outward diffusion of B at the Mo/Si-terminated tetragonal MoSi2(110) surface, B_sub → B_ads at 1.9 atoms nm⁻², minimum-energy sites, subsurface site taken within the first 2.15 Å by RPBE on rescaled rev-vdW-DF2 geometries (remark: not checked against measurements; metastable, as a structure with a displaced host atom lies lower; the highest saddle may be that of a move along the surface; the saddle leads to a state with a displaced host atom) => effective barrier for the overall process, ZPE not included 0.15 eV